Computed values

amorphous InGaZnO4, Zn atom (neighbours O at 1.83, 1.86 and 1.97 Å; nearest metal Zn at 2.76 Å; 3.94 Å from the defect) at interstitial H (charge +1; as a hydroxyl; nearest metals Zn at 2.6 Å, In at 2.6 Å, Ga at 2.6 Å, In at 2.7 Å and Zn at 2.8 Å)
functional: HSE06 on r²SCAN geometries
remark: such values missed their lab check; a learned potential made the glass; includes a lasting rearrangement of the glass
⁶⁷Zn quadrupolar coupling constant C_Q: 52.6 MHz
quadrupolar asymmetry: 0.71

amorphous GaZnO_x (Ga/Zn = 1/5), Zn atom (with a share of the trapped electrons; neighbours O at 1.92, 2.06 and 2.15 Å; nearest metal Zn at 2.45 Å; 2.76 Å from the defect) at interstitial H (charge -1; as a hydroxyl; nearest metals Zn at 2.5 Å, Zn at 2.6 Å, Zn at 2.7 Å, Zn at 2.8 Å and Zn at 2.9 Å)
functional: HSE06 on r²SCAN geometries
remark: such values missed their lab check; a learned potential made the glass; metals trap two of the electrons, and in HSE06 such forms are almost never as stable as charge +1; includes a lasting rearrangement of the glass
⁶⁷Zn quadrupolar coupling constant C_Q: -28.3 MHz
quadrupolar asymmetry: 0.52

amorphous GaZnO_x (Ga/Zn = 1/1), Zn atom (with a share of the trapped electrons; neighbours O at 1.91 and 1.99 Å; nearest metal Ga at 2.35 Å; 4.66 Å from the defect) at interstitial H (charge -1; as a hydroxyl; nearest metals Ga at 2.5 Å, Zn at 2.6 Å, Zn at 2.7 Å, Ga at 2.7 Å and Ga at 3.6 Å)
functional: HSE06 on r²SCAN geometries
remark: such values missed their lab check; a learned potential made the glass; metals trap two of the electrons; includes a lasting rearrangement of the glass
⁶⁷Zn quadrupolar coupling constant C_Q: 40.5 MHz
quadrupolar asymmetry: 0.39

amorphous In-Zn oxide (In:Zn = 1:2), Zn atom (neighbours O at 1.93, 1.95 and 1.98 Å; H at 1.65 Å; nearest metal Zn at 2.77 Å; 1.65 Å from the defect) at interstitial H (charge -1; as H on metal; nearest metals Zn at 1.7 Å, In at 2.0 Å, Zn at 2.7 Å, In at 2.8 Å and Zn at 2.9 Å)
functional: r2SCAN
remark: such values missed their lab check; a learned potential made the glass; usually not the lowest form at this charge; includes a lasting rearrangement of the glass
⁶⁷Zn quadrupolar coupling constant C_Q: 13.2 MHz
quadrupolar asymmetry: 0.10

amorphous multicomponent oxide with In, Ga and Zn cations in a mole ratio of 2:1:2, Zn atom (with a share of the trapped electrons; neighbours O at 1.89, 2.04 and 2.07 Å; nearest metal In at 2.56 Å; 2.62 Å from the defect) at interstitial H (charge -1; as a hydroxyl; nearest metals Zn at 2.6 Å, Zn at 2.7 Å, In at 2.7 Å, Ga at 3.0 Å and Zn at 3.2 Å)
functional: HSE06 on r²SCAN geometries
remark: such values missed their lab check; a learned potential made the glass; it may ionize in a larger cell; metals trap two of the electrons, and in HSE06 such forms are almost never as stable as charge +1; includes a lasting rearrangement of the glass
⁶⁷Zn quadrupolar coupling constant C_Q: 27.8 MHz
quadrupolar asymmetry: 0.54

amorphous GaZnO_x (Ga/Zn = 1/2), Zn atom (bonded to 4 O; 3.70 Å from the defect) at an O vacancy holding one H (charge -1; as H on metal; the missing O was bonded to 1 Ga and 2 Zn; nearest metals Zn at 1.5 Å, Ga at 1.6 Å, Zn at 1.9 Å, Ga at 3.2 Å and Zn at 3.2 Å)
functional: LAK on r²SCAN geometries
remark: such values missed their lab check; a learned potential made the glass; metals trap two of the electrons, and in HSE06 such forms are almost never as stable as charge +1
⁶⁷Zn quadrupolar coupling constant C_Q: 19.5 MHz

amorphous InZnO_x (In/Zn = 1/5), Zn atom (bonded to 5 O; to 4 O without the defect; 2.73 Å from the defect) at interstitial H (charge +1; as a hydroxyl; nearest metals Zn at 2.4 Å, Zn at 2.5 Å, Zn at 2.5 Å, Zn at 2.6 Å and Zn at 2.6 Å)
functional: HSE06 on r²SCAN geometries
remark: such values missed their lab check; a learned potential made the glass; includes a lasting rearrangement of the glass
⁶⁷Zn quadrupolar coupling constant C_Q: 15.9 MHz

amorphous multicomponent oxide with In, Ga and Zn cations in a mole ratio of 3:1:1, Zn atom (bonded to 5 O; to 4 O without the defect; 3.76 Å from the defect) at an O vacancy holding one H (charge -1; as H on metal; the missing O was bonded to 2 In and 2 Zn; nearest metals Zn at 1.8 Å, Zn at 1.9 Å, In at 2.1 Å, In at 2.6 Å and Zn at 3.7 Å)
functional: HSE06 on r²SCAN geometries
remark: such values missed their lab check; a learned potential made the glass; it may ionize in a larger cell; metals trap two of the electrons, and in HSE06 such forms are almost never as stable as charge +1; the sign means little, as η is near 1
⁶⁷Zn quadrupolar coupling constant C_Q: -17.9 MHz

amorphous InZnO_x (In/Zn = 1/3), Zn atom (bonded to 4 O; 3.73 Å from the defect) at an O vacancy (charge +2; the missing O was bonded to 1 In and 3 Zn; nearest metals Zn at 2.1 Å, Zn at 2.1 Å, In at 2.5 Å, Zn at 2.8 Å and In at 3.3 Å)
functional: HSE06 on r²SCAN geometries
remark: such values missed their lab check; a learned potential made the glass; the sign means little, as η is near 1
⁶⁷Zn quadrupolar coupling constant C_Q: -25.2 MHz

amorphous multicomponent oxide with In, Ga and Zn cations in a mole ratio of 1:2:1, Zn atom (bonded to 4 O; 3.30 Å from the defect) at interstitial H (charge +1; as a hydroxyl; nearest metals Ga at 2.3 Å, Ga at 2.6 Å, In at 2.7 Å, Ga at 2.8 Å and In at 3.0 Å)
functional: HSE06 on r²SCAN geometries
remark: such values missed their lab check; a learned potential made the glass
⁶⁷Zn quadrupolar coupling constant C_Q: -12.4 MHz

amorphous multicomponent oxide with In, Ga and Zn cations in a mole ratio of 1:1:4, Zn atom (bonded to 4 O; 4.00 Å from the defect) at an O vacancy with one H 2.1 Å away (charge -1; as H on metal; the missing O was bonded to 1 Ga and 2 Zn; the metals nearest to the vacant site are Ga at 1.5 Å, Zn at 1.6 Å, Zn at 1.9 Å, Ga at 3.3 Å and Zn at 3.4 Å)
functional: LAK on r²SCAN geometries
remark: such values missed their lab check; a learned potential made the glass; it may ionize in a larger cell; metals trap two of the electrons, and in HSE06 such forms are almost never as stable as charge +1
⁶⁷Zn quadrupolar coupling constant C_Q: 13.9 MHz

amorphous multicomponent oxide with In, Ga and Zn cations in a mole ratio of 1:3:6, Zn atom (bonded to 3 O; to 4 O without the defect; 1.80 Å from the defect) at an O vacancy (charge 0; the missing O was bonded to 4 Zn; nearest metals Zn at 1.6 Å, Zn at 1.8 Å, Zn at 1.9 Å, Zn at 2.6 Å and Ga at 3.5 Å)
functional: HSE06 on r²SCAN geometries
remark: such values missed their lab check; a learned potential made the glass
⁶⁷Zn quadrupolar coupling constant C_Q: 17.6 MHz